Calculated properties

compound; space group; system; functional; electron affinity [eV]; measured
(210)-oriented rock-salt CaO surface; -; top layer half a layer of CaO, then CaO, from the bulk band edges; hybrid DFT (HSE06); -0.31; CaO (Fm-3m): electron affinity = 1 eV
(0001)-oriented rhombohedral SnSe2 surface; R-3m; top layer Se, then Sn, from the bulk band edges; hybrid DFT (HSE06); 5.52; SnSe2 (P-3m1): electron affinity = 5.18 eV (n-type)
CdBeTe2; Pmc21; (100) surface, ending in CdTe over BeTe, from the bulk band edges; hybrid DFT (HSE06); 2.90; -
bandylite (Cu[B(OH)4]Cl); -; (102) facet, top layer half a layer of H, then O (out of OH), half a layer of Cu2O2H2Cl2, H (out of OH), BO, O, half a layer of H and 2 H, from the bulk band edges; hybrid DFT (HSE06); 3.60; -
(111)-oriented FeSi-type RuSi surface; -; top layer half a layer of Ru, then 3 Si, from the bulk band edges; DFT (r2SCAN); 4.57; -
(100)-oriented monoclinic Ag2HgSiSe2S2 surface; C2; top layer half a layer of Ag, then Se, from the bulk band edges; DFT (r2SCAN); 4.46; -
(100)-oriented orthorhombic Ca2PO3N surface; Pnma; top layer CaN, then half a layer of O, P and Ca, from the bulk band edges; hybrid DFT (HSE06); 0.39; -
(110)-oriented cubic ScN surface; -; top layer ScN, then ScN, from the bulk band edges; hybrid DFT (HSE06); 2.97; -
(100)-oriented monoclinic SnIrS surface; P21/c; top layer S, then Ir, from the bulk band edges; hybrid DFT (HSE06); 4.44; -
(110)-oriented monoclinic AgAs3O8 surface; C2/m; top layer half a layer of AgAs, then 2 O, from the bulk band edges; DFT (r2SCAN); 5.30; -
(010)-oriented monoclinic Ni3Se4O10Cl2 surface; C2/m; top layer half a layer of NiCl2, then 3 O, from the bulk band edges; r2SCAN+U; 3.56; -
(010)-oriented orthorhombic Ba4Ti3O10 surface; Fmm2; top layer BaO, then TiO2, from the bulk band edges; DFT (r2SCAN); 0.53; -
(010)-oriented monoclinic MnSb2Te4 surface; C2/m; top layer MnSb2Te4, then MnSb2Te4, from the bulk band edges; r2SCAN+rVV10; 4.20; -
MnF4; I41/a; (110) surface, ending in 2 F over half a plane of F, half a plane of F and 2 Mn, from the bulk band edges; hybrid DFT (HSE06); 8.51; -
(001)-oriented tetragonal ordered Mg0.25Cd0.75Te surface; I-42m; top layer half a layer of Cd, then 2 Te, from the bulk band edges; r2SCAN+rVV10; 3.90; -
AgCd2AlTe4; I-42m; (101) surface, ending in half a plane of Ag over Te, from the bulk band edges; hybrid DFT (HSE06); 3.84; -
HgZn2S3; Fdd2; (010) surface, ending in HgZnS2 over S, from the bulk band edges; hybrid DFT (HSE06); 4.46; -
HfO2; Pca21; (100) surface, ending in O over O and Hf, from the bulk band edges; DFT (r2SCAN); 3.05; HfO2 (phase not stated): electron affinity = 2.5 eV
(0001)-oriented hexagonal GaS surface; -; top layer S, then Ga, from the bulk band edges; hybrid DFT (HSE06); 3.78; -
CsSbClF3; I-42m; (112) surface, ending in half a plane of Cl over 2 Cs, from the bulk band edges; hybrid DFT (HSE06); 1.73; -
(001)-oriented monoclinic TiWO4 surface; P2/m; top layer O, then Ti, O, O and W, from the bulk band edges; r2SCAN+U; 5.23; -
(001)-oriented monoclinic Y2VO5 surface; C2/c; top layer YO, then O, from the bulk band edges; r2SCAN+U; 2.43; -
Ga2Ge2O7; P21/c; (010) surface, ending in O over O and Ga, from the bulk band edges; hybrid DFT (HSE06); 4.54; -
(001)-oriented triclinic Gd2Zn(SO4)2(TeO3)2 surface; P-1; top layer Gd, then O, from the bulk band edges; hybrid DFT (HSE06); 2.67; -
(010)-oriented orthorhombic In2Mo3O12 surface; -; top layer 4 O, then Mo and 2 Mo, from the bulk band edges; hybrid DFT (HSE06); 5.37; -
(11-1)-oriented monoclinic V5S8 surface; C2/m; top layer S, then S and V, from the bulk band edges; hybrid DFT (HSE06); 5.16; -
(011)-oriented monoclinic La4Al2O9 surface; P21/c; top layer O, then O and 2 Al, from the bulk band edges; DFT (r2SCAN); 1.01; -
AgAuCl4; C2/c; (001) surface, ending in half a plane of Ag over Cl, from the bulk band edges; r2SCAN+rVV10; 6.17; -
(102)-oriented tetragonal MgBeS2 surface; I-42d; top layer S, then Mg2Be2S2, from the bulk band edges; DFT (r2SCAN); 3.00; -
(11-20)-oriented hexagonal Sr3Co(CN)3 surface; P63/m; top layer N (out of SrN), then Sr (out of SrN), N (out of SrN), C, Sr (out of SrN) and SrCN, from the bulk band edges; hybrid DFT (HSE06); 0.96; -
BaSr3Ti4O12; P4/mmm; (001) surface, ending in BaO over TiO2, from the bulk band edges; hybrid DFT (HSE06); 0.38; -
BaSrCu2S2F2; P4mm; (100) surface, ending in BaCuSF over SrCuSF, from the bulk band edges; hybrid DFT (HSE06); 0.63; -